Simulation summary

## PH3 adsorbed on bare Au(111), coverage 0.86 per nm², intact
vdW-DF2 results
remark: the real surface's reconstruction is left out
shortest P_ads–Au_surf bond distance: 2.46 Å